* amorphous Al2O3 surface bearing 7.2 OH groups per nm², reaction O-H* + Mo(NtBu)2(NMe2)2 → O-Mo(NtBu)2(NMe2)* + HNMe2 (Mo(NtBu)2(NMe2)2 = bis(tert-butylimido)bis(dimethylamido)molybdenum) at a full inhibitor layer of bis(dimethylamino)dimethylsilane (bound by SiMe2(NMe2)2 + H* → SiC4H12N* + C2H7N; 1.8 per nm²), 1.11 nm² cell, gas at 10 Pa: transition-state theory on HSE06-D3(BJ)//r2SCAN+rVV10 (remark: not checked against measurements; an unconfirmed saddle; crowded by its periodic images; one patch of a glass that a learned potential made; the slab has a lower form; with estimated vibrations) Arrhenius activation energy E_a with the adsorbed state as initial state, T = 250 °C 1.22 eV, log10 k_fwd (k_fwd in s⁻¹, adsorbed reactant) at 250 °C -2.2
* SiC (P63mc), 4H polytype, in tension along [10-11], other stresses relaxed: RPBE (remark: not checked against measurements) engineering strain at the peak of the tensile stress–strain curve 18.5 %
* F2 on Ir(111) bearing a (2×2) quarter layer of O at fcc sites, coverage 0.98 per nm², reacted: split into 2 × F (on Ir), 1 F-F bond opened: r2SCAN+rVV10 nonlocal vdW term of the adsorption energy -0.19 eV
* a 6-atom In cluster on a free monolayer of MoS2, with one top S in 16 missing, lowest form found, unreacted with the surface: rev-vdW-DF2 (remark: the same calculation in r2SCAN+rVV10 missed its lab check; each separated part has a vacancy of its own; a larger cell may hold a lower, longer shape; the flat form isn't level) energy gain per atom on clustering of isolated adatoms (positive if clustering is favorable) -0.35 eV, adatom detachment energy (one atom, final state an isolated adatom) -0.39 eV, E_frag (4 + 2 atoms, fragments adsorbed) -0.69 eV, E_frag (3 + 3 atoms, fragments adsorbed) -0.62 eV
* 8-formula-unit BaTiO3 perovskite supercell with 4 Ca substituted for Ba, one quasi-random cell, stress-free, space group Pmm2: r2SCAN+rVV10 (remark: not checked against measurements) largest oxygen shift from the ideal position 0.32 Å
* dissociation of adsorbed Al(CH3)F into Al(CH3)* and F* on Al-terminated RuAl(100): optB88-vdW//rev-vdW-DF2 (remark: the same calculation in rev-vdW-DF2 missed its lab check) E_a from the adsorbed reactant 0.84 eV
* the reaction Si(CH3)(OCH(CH2N(CH3)2)(CH3))* → dmap* + SiCH3* on Cu(111), dmap: 1-dimethylamino-2-propoxide: optB88-vdW//rev-vdW-DF2 (remark: not checked against measurements) reaction energy with each species adsorbed separately 0.76 eV
* vapor-phase ligand metathesis of Ni(CH2CHCH2)2 with Al(CH3)3 giving Ni(CH2CHCH2)(CH3) and Al(CH2CHCH2)(CH3)2: ωB97X-D3(BJ) entropy of reaction at 298 K and 1 bar 32.7 J/(mol K), zero-point vibrational energy contribution to the heat of reaction -1.0 kJ/mol